DFT-r2SCAN run on Fe3NiP2 (iron nickel phosphide) (Pmc21, No. 26) (remark: metallic, and in good metals electrons carry most of the heat) finished: ratio of bulk modulus to shear modulus = 2.19, longitudinal sound velocity = 6.89 km/s, transverse elastic wave velocity vt = 3.67 km/s, mean sound velocity vm = 4.10 km/s, ΘD = 550 K, κL,min = 1.6 W/m·K